With LAK with a full core hole on r2SCAN geometries, we obtain for an O atom (neighbours Ga at 1.90 Å (which has 4 O), Zn at 2.04 Å (5 O), Zn at 2.12 Å (5 O), In at 2.17 Å (6 O)) in amorphous-phase InGaZnO4 (sample 5, generated by quenching, no defect introduced, smeared by 1 eV, energy axis anchored to the peak position measured for ZnO) (remark: not checked against measurements; a learned potential made the glass) an absolute height of the 1st of 3 peaks in the oxygen K-edge absorption spectrum of 1.24 Mb, an absolute height of the 2nd of 3 peaks in the oxygen K-edge absorption spectrum of 0.74 Mb and a peak absorption cross section σ_peak at the oxygen K edge (3rd peak out of 3) of 0.63 Mb.